Computed values

Compound; Symmetry; Method; Remark; Result; observed
InGa2BSb4; R3m; PET-OMat-S (machine-learned potential); -; "elastic stiffness coefficient c44 21.12 GPa; Hill-averaged Poisson ratio 0.287; Vickers hardness (empirical model) 3.592 GPa; vL (polycrystal) 3.817 km s⁻¹; aggregate shear-wave velocity VS 2.084 km s⁻¹; Debye temperature (elastic) 226.6 K"; -
Pd2TeSe6; No. 162; r2SCAN meta-GGA; -; "elastic stiffness coefficient c44 21.86 GPa; Hill-averaged Poisson ratio 0.319; vL (polycrystal) 3.394 km s⁻¹; aggregate shear-wave velocity VS 1.751 km s⁻¹; Debye temperature (elastic) 208.3 K"; -
V2MnIr9; No. 123; SevenNet-0 (machine-learned potential); not the ground state; "elastic stiffness coefficient c44 111.1 GPa; Hill-averaged Poisson ratio 0.353; vL (polycrystal) 4.403 km s⁻¹; aggregate shear-wave velocity VS 2.099 km s⁻¹; Debye temperature (elastic) 291.2 K"; -
B4NP2As; No. 156; PET-MAD-S 1.6 (machine-learned potential); -; "elastic stiffness coefficient c44 115.8 GPa; Hill-averaged Poisson ratio 0.274; Vickers hardness (empirical model) 14.39 GPa; vL (polycrystal) 9.057 km s⁻¹; aggregate shear-wave velocity VS 5.050 km s⁻¹; Debye temperature (elastic) 757.8 K"; -
divanadium carbide; No. 140; PET-OMAD-S (machine-learned potential); -; "elastic stiffness coefficient c44 159.9 GPa; Hill-averaged Poisson ratio 0.252; vL (polycrystal) 8.664 km s⁻¹; aggregate shear-wave velocity VS 4.991 km s⁻¹; Debye temperature (elastic) 775.6 K"; VC0.5 (alloy, orthorhombic, Pbcn): Debye temperature 490 K (calorimetric)
In8N7Sb; P-4m2; PET-OMAD-S (machine-learned potential); -; "elastic stiffness coefficient c44 53.17 GPa; Hill-averaged Poisson ratio 0.339; Vickers hardness (empirical model) 5.908 GPa; vL (polycrystal) 4.848 km s⁻¹; aggregate shear-wave velocity VS 2.392 km s⁻¹; Debye temperature (elastic) 309.3 K"; -
Nb4CdC2As; P-6m2; PET-OMAD-S (machine-learned potential); -; "elastic stiffness coefficient c44 75.76 GPa; Hill-averaged Poisson ratio 0.286; vL (polycrystal) 5.537 km s⁻¹; aggregate shear-wave velocity VS 3.031 km s⁻¹; Debye temperature (elastic) 409.7 K"; -
FeIr4Zn2Sn; P4/mmm; MACE-MPA-0 (machine-learned potential); doubtful: it relaxed to a cell whose proportions differ from the given one's by over 8%; "elastic stiffness coefficient c44 110.5 GPa; Hill-averaged Poisson ratio 0.389; vL (polycrystal) 4.343 km s⁻¹; aggregate shear-wave velocity VS 1.849 km s⁻¹; Debye temperature (elastic) 253.8 K"; -
PtNiCu2Al6; P3m1; PET-OMat-S (machine-learned potential); -; "elastic stiffness coefficient c44 65.05 GPa; Hill-averaged Poisson ratio 0.256; vL (polycrystal) 5.945 km s⁻¹; aggregate shear-wave velocity VS 3.405 km s⁻¹; Debye temperature (elastic) 456.6 K"; -
Hf4Ru5Zn; P4/mmm; MACE-MPA-0 (machine-learned potential); -; "elastic stiffness coefficient c44 80.24 GPa; Hill-averaged Poisson ratio 0.294; vL (polycrystal) 4.983 km s⁻¹; aggregate shear-wave velocity VS 2.693 km s⁻¹; Debye temperature (elastic) 352.1 K"; -
Zr2Ti3Cr; R-3m; PET-OMat-S (machine-learned potential); -; "elastic stiffness coefficient c44 11.94 GPa; Hill-averaged Poisson ratio 0.407; vL (polycrystal) 4.673 km s⁻¹; aggregate shear-wave velocity VS 1.852 km s⁻¹; Debye temperature (elastic) 237.7 K"; -
CaPtGe2; R-3m; MACE-MPA-0 (machine-learned potential); -; "elastic stiffness coefficient c44 29.02 GPa; Hill-averaged Poisson ratio 0.366; vL (polycrystal) 3.428 km s⁻¹; aggregate shear-wave velocity VS 1.574 km s⁻¹; Debye temperature (elastic) 192.9 K"; -